Task: estimate the r2SCAN meta-GGA result for the (10-10) surface of trigonal Li$_{3}$DySb$_{2}$ [P-3m1] (outermost layer Li (out of LiSb), subsurface Sb (out of LiSb) and LiDy).
Answer: mean in-plane tensile surface stress 0.7 N/m

Q: What does r2SCAN meta-GGA give for a neutral missing C atom in hexagonal Zr$_{4}$C$_{2}$BiP [P-6m2] (at the C-rich extreme)?
A: The E$_{f}$ is 2.79 eV.

Q: What does r2SCAN with HSE06 band edges give for antisite Y on the Ba sublattice in monoclinic Ba$_{2}$Y$_{2}$O$_{5}$ [C2/m]?
A: The trap level E$_{t}$ − E$_{v}$ (+1/0) is 4.32 eV and the donor ionization energy (+1/0) is 0.03 eV.

Task: estimate the r2SCAN meta-GGA result for tetragonal Ba$_{2}$LaIrO$_{6}$ [P4$_{2}$/m].
Answer: hull distance 0.0 meV per atom, cohesive energy (E$_{coh}$) 5.75 eV atom⁻¹, mass per unit volume 7.40 g cm⁻³ and DFT+SOC formation energy -2.550 eV atom⁻¹

Q: What does r2SCAN meta-GGA give for the (10-11) surface of delta2-MoN (outermost layer Mo, subsurface N and, on the other side, outermost layer N, subsurface Mo)?
A: The mean surface energy γ is 2.30 J m⁻² and the mean surface stress (f$_{xx}$ + f$_{yy}$)/2 (tension positive) is 2.4 N/m.

Task: estimate the r2SCAN+rVV10 result for monoclinic PtSnO$_{4}$ [C2/m].
Answer: mean atomic volume 12.0 Å3/atom

Q: What does r2SCAN+rVV10 give for the (100) surface of monoclinic Cu$_{2}$HgGeTe$_{3}$S [Cm] (outermost layer half a layer of Hg, subsurface 3 Te)?
A: The E$_{vac}$ − E$_{F}$ is 5.67 eV.

Q: What does r2SCAN with HSE06 band edges give for Li at the Mg position in trigonal SrMg$_{2}$S$_{3}$ [P-3m1] (remark: further charges may be stable)?
A: The luminescence band width at 300 K for capture of an electron by the defect with charge 0 is 0.50 eV.